Calculated properties

We ran SevenNet-l3i5 (machine-learned potential) on Ti₅NbCo₆ in Immm, No. 71 (remark: doubtful: it relaxed to a cell whose proportions differ from the given one's by over 8%) and found that its ΔH_f is -0.38 eV/atom.

We ran DFT-LDA on CoPd5 in Cmmm and found that its near-Fermi-level density of states (DOS, window half-width ≈ 0.2 eV) is 1.524 states/eV per atom, its spin polarisation near the Fermi level is -53.27 % and its largest local magnetic moment (spin contribution) is 2.074 μB.

When Ni₂AgCu₅ in Pmm2, No. 25 is calculated with AM05, the near-Fermi-level density of states (DOS, window half-width ≈ 0.2 eV) is 0.507 states/eV per atom.

We ran GGA-PBEsol on Sn₄Cd₃PbSe₂Te₆ in Pm, No. 6 (on the lattice of Sn4PbGe3Se2Te6) and found that its mean nearest-neighbour distance is 2.998 Å and its average nearest-neighbor distance at the 6-coordinate Cd site is 2.996 Å.

We ran HSE on Mo₄IrCoSi₂ in P-4m2, No. 115 and found that its magnetic moment is 0.23 μB per atom.

We ran GGA-PBEsol on In₃Al₂P₃As₂ in R3m, No. 160 (at 2 GPa) and found that its average electron effective mass is 0.08 m0.

We ran GGA-PBEsol on Rh₃Ni₃Cu in Cm, No. 8 and found that its ΔH_f is 0.07 eV/atom.

When AgCu₃ in C2/m, No. 12 (+1.2% biaxial strain in the (001) plane) is calculated with EAM (force field), the volume per atom is 13.5 Å^3/atom.